compound & space group & case & theory & magnetic moment on the Co atom [μ_B] \\
\hline
cubic copper & Fm-3m, no. 225 & cobalt impurity atom on the (111) facet, substitutional Co in the topmost Cu layer at the base of a close-packed step (type B, triangular microfacet), Co–Co spacing 7.6 Å along the step, unreconstructed vicinal (332) with 11.7 Å terraces & RPBE on rescaled PBEsol geometries & 1.5 \\